Calculated properties

Formula  Symmetry  Method  Result
Ca2RuO4  P21/c  DFT-r2SCAN  calculated band gap 0.00 eV
monoclinic Be₇B₂Se₁₀  No. 5  DFT-r2SCAN  net moment 0.00 μB per atom